{"formula": "Ti(CH3NCH2)(N(CH3)2)3 adsorbed on Si-terminated C54-TiSi2(111)", "xc": "rev-vdW-DF2", "d_min(Ti–Si), adsorbate Ti to surface Si [Å]": 2.89, "nearest-neighbour distance from adsorbate Ti to surface Ti [Å]": 3.08, "d_min(C–Si), adsorbate C to surface Si [Å]": 2.01, "d_min(N–Si), adsorbate N to surface Si [Å]": 1.86, "maximum Ti–N bond distance in the adsorbate [Å]": 2.31, "maximum C–N bond distance in the adsorbate [Å]": 1.48}